| Compound | Space group | Case | Functional | Remark | Result |
|---|---|---|---|---|---|
| Si | - | substitutional carbon atom paired with an interstitial sodium atom, spin state with total moment 0 μB for defect charge +1 and 1 μB for defect charge 0 | HISS | one charge is never the lowest (negative U); the pair isn't bound at some charges; one vibration describes it poorly; from an extrapolated curve; such barriers missed their lab check, and real ones can be far lower | classical barrier for electron capture at charge state +1 (configuration-coordinate diagram) 0.35 eV; electron capture barrier from Marcus theory (initial charge state +1) 0.15 eV; nonradiative hole capture barrier in the Marcus approximation, charge state 0 before capture 0.04 eV |
| beta-Ga2O3 | C2/m | Au on Ga's site, on the Ga site with 6 O neighbours at a mean 2.00 Å, net spin 0 μB at charge 0 and 1 μB at charge -1 | r2SCAN | such barriers missed their lab check, and real ones can be far lower | classical barrier for electron capture at charge state 0 (configuration-coordinate diagram) 0.08 eV; electron capture barrier from Marcus theory (initial charge state 0) 0.07 eV |
| HfZrO4 | Pc | Al on Zr's site next to interstitial H, net spin 0 μB at charge 0 and 1 μB at charge -1 | HISS | one charge is never the lowest (negative U); such barriers missed their lab check, and real ones can be far lower | classical barrier for electron capture at charge state 0 (configuration-coordinate diagram) 0.09 eV |